Simulation summary

With SCAN+rVV10, we obtain for Ba2AlNbO6 (P4/mmm) a calculated smallest direct gap of 1.084 eV.
Calculations on indium monotelluride-II (-1.2% biaxial strain in the (111) plane) with MACE-MPA-0 (machine-learned potential) yield a lowest optical phonon at the zone centre (negative if imaginary) of 69.84 cm⁻¹.
Calculations on NiAs-type titanium arsenide (at 2 GPa) with vdW-DF3-opt1 yield a density of states within about 0.2 eV of the Fermi level of 0.796 states/eV per atom and a mean Fermi velocity of 3.012 10⁵ m/s.
Calculations on the Ni-Pt-Al compound Ni4PtAl5 (P4/mmm, no. 123) with MACE-MPA-0 (machine-learned potential) yield a volume of 12.5 Å³/atom.
With TM, we obtain for the Li-Hf-Rh-Pb compound LiHfRhPb (F-43m, no. 216) a hole mass (harmonic mean over directions) of 0.566 m_e.
Calculations on zirconium disulfide (P6_3mc, no. 186) (on the lattice of VS2) with hybrid DFT (HSE06) yield a density of states within about 0.2 eV of the Fermi level of 0.207 states/eV per atom.
With SOGGA, we obtain for TaWTi2C4 (tantalum tungsten titanium carbide) (P3m1, no. 156) a density of states within about 0.2 eV of the Fermi level of 0.592 states/eV per atom.
With DFT-PBEsol, we obtain for Cd6Be2Se5Te3 (P3m1, no. 156) an energy of formation of -0.44 eV/atom.
Calculations on fluorite-type nickel disilicide (+3.6% biaxial strain in the (111) plane, other dimensions held) with DFT (LDA) yield a lowest optical phonon at the zone centre (negative if imaginary) of 256.6 cm⁻¹.
With DFT (r2SCAN), we obtain for Ga2GeSe (I-42d) (at 2 GPa) a volume of 23.0 Å³/atom.
With r2SCAN+D3(BJ), we obtain for LiBiOSe (P4/nmm) (remark: without LO-TO splitting) a top optical phonon of 482 cm-1.
Calculations on Zn2InGa3O8 (zinc indium gallium oxide) (R-3m, no. 166) with DFT (LDA) yield a volume of 10.7 Å³/atom.
With DFT (r2SCAN), we obtain for MgCd2ZnO4 (magnesium cadmium zinc oxide) (R3m, no. 160) a lattice constant a of 3.368 Å, a lattice constant c of 34.05 Å, a density of 5.637 g/cm³ and a mean distance to the nearest neighbour of 2.039 Å.
Calculations on potassium germyl (P2_1/m, no. 11) with DFT (r2SCAN) yield a mean distance from K to its 9 nearest neighbours of 2.888 Å.
With MGGAC, we obtain for Al5P4Sb (I-4, no. 82) (remark: doubtful) a mean electron mass of 0.33 m_e.
With TASK, we obtain for BaCa2I4Br2 (C2) (remark: doubtful) a mean electron mass of 1.00 m_e.
Calculations on La4S4TeSe (C2/m) with PET-OMAD-S (machine-learned potential) yield an energy of formation of -1.89 eV/atom.
With hybrid DFT (HSE06), we obtain for TaW3Mo3Al (R3) a density of states within about 0.2 eV of the Fermi level of 0.645 states/eV per atom.
Calculations on TiNb2Mo5 (I4/mmm) with DFT-PBEsol (remark: without LO-TO splitting) yield a top optical phonon of 288 cm-1.
Calculations on In2SrF4 (indium strontium fluoride) (I4/mmm, no. 139) with vdW-DF2 (remark: doubtful) yield a mean electron mass of 0.69 m_e.
Calculations on the Ti-Ru-Ta compound Ti3Ru4Ta (Pmmm, no. 47) with WC yield a density of states within about 0.2 eV of the Fermi level of 0.470 states/eV per atom.
Calculations on the Ru-Au compound RuAu3 (Pm-3m, no. 221) with DFT (LDA) yield a lowest optical phonon at the zone centre (negative if imaginary) of 93.37 cm⁻¹.
Calculations on the Ta-W-Ru compound Ta2W4Ru (R-3m, no. 166) with PBEsol+DMFT yield a largest lasting moment of a d shell in the paramagnet of 0.063 μB, a largest instantaneous moment of a d shell of 1.527 μB and a mass enhancement of the quasiparticles of 1.028.
With DFT (r2SCAN), we obtain for CdInGaSe2Te2 (C2, no. 5) (at 4 GPa) a lattice constant a of 8.305 Å, a lattice constant b of 11.11 Å, a lattice constant c of 5.950 Å, a density of 5.925 g/cm³, a mean distance to the nearest neighbour of 2.514 Å and a shortest distance from In to its first shell of neighbours of 2.579 Å.